optB86b-vdW run on 5-layer stack of WS2 in AbA BaB AcA CaC AcA stacking, stacking sequence read from the bottom up, capital letters denote anions (remark: not checked against measurements) finished: interlayer distance between the facing atomic planes of layers 1 and 2 from the bottom = 3.078 Å, interlayer distance between the facing atomic planes of layers 2 and 3 from the bottom = 3.068 Å, interlayer distance between the facing atomic planes of layers 3 and 4 from the bottom = 3.076 Å, interlayer distance between the facing atomic planes of layers 4 and 5 from the bottom = 3.078 Å